Computed values

formula & symmetry & theory & remark & formation energy [eV/atom] \\
\hline
hexagonal Zr2TeSe & No. 187 & HSE06 & doubtful: it includes the strain energy of another functional's geometry & -1.22 \\